Q: What does r²SCAN+rVV10//rev-vdW-DF2 give for the N2O* → NO* + N* step on rhodium(111) carrying 2.5 preadsorbed N,N'-dimethylacetamidinate (Me-amd) ligands per nm² (1.57 nm² cell, Me-amd: N,N'-dimethylacetamidinate) (remark: the same calculation in rev-vdW-DF2 missed its lab check on clean surfaces' barriers; the slab's lower magnetic state isn't used)?
A: The activation energy from the adsorbed reactant is 0.21 eV, the reverse Ea relative to isolated adsorbed products is 2.21 eV and the transition-state energy referenced to the vapour-phase reactant is -0.88 eV.